DFT results

Calculations on NbSiS2Br6 (P-1) with r2SCAN+D4 yield a ρ of 3.54 g/cc.
With DFT-PBE, we obtain for Ta4WC4 (I4/m, no. 87) a ρ of 14.72 g/cc, a ΔE vs. competing phases of 21 meV per atom, a cohesion energy of 8.56 eV per atom and a N(E_F) of 0.25 per eV per atom.